First-principles data

ωB97M-V//ωB97X-D3(BJ) predicts that the gas-phase dissociative ionization e⁻ + Ru(dmbd)(CO)3 → Ru(dmbd)(CO)2 + CO⁺ + 2 e⁻ (dmbd: 2,3-dimethylbutadiene) (remark: not checked against measurements) has a thermochemical threshold energy at 0 K of 15.87 eV.

r2SCAN-D4//ωB97X-D3(BJ) gives the gas-phase dissociative ionization e⁻ + GeCl3(NHtBu) → GeCl2(NHtBu)⁺ + Cl + 2 e⁻ (remark: not checked against measurements) a thermochemical threshold energy at 0 K of 11.11 eV.

PBE0-D3(BJ)//ωB97X-D3(BJ) gives the gas-phase DEA channel SiCl2(thf) + e⁻ → Cl⁻ + SiCl(thf) (thf: tetrahydrofuran) (remark: not checked against measurements) a thermochemical threshold energy at 0 K of 0.85 eV.

ωB97M-V//ωB97X-D3(BJ) gives the gas-phase dissociative ionization e⁻ + GaBr3(OMe2) → GaBr3⁺ + Me2O + 2 e⁻ (remark: not checked against measurements) a thermochemical threshold energy at 0 K of 11.36 eV.

PBE0-D3(BJ)//ωB97X-D3(BJ) gives the gas-phase electron-impact dissociative ionization MnCl(CO)2 + e⁻ → Cl⁺ + Mn(CO)2 + 2e⁻ (remark: not checked against measurements) a thermochemical threshold energy at 0 K of 17.09 eV.

PBE0-D3(BJ)//ωB97X-D3(BJ) gives the gas-phase dissociative ionization e⁻ + IrCp(PH3) → Ir(PH3)⁺ + Cp + 2 e⁻ (remark: not checked against measurements) a thermochemical threshold energy at 0 K of 10.58 eV.

ωB97M-V//ωB97X-D3(BJ) predicts that the gas-phase dissociative electron attachment e⁻ + MoCl5(NHMe) → MoCl5 + NHMe⁻ (remark: not checked against measurements; far from the other functionals) has a thermochemical threshold energy at 0 K of 0.82 eV.

CCSD(T)//ωB97X-D3(BJ) predicts that the polar dissociation of an isolated IrF2 molecule to IrF⁺ and F⁻ by electron impact (remark: not checked against measurements) has a thermochemical threshold energy at 0 K of 10.91 eV.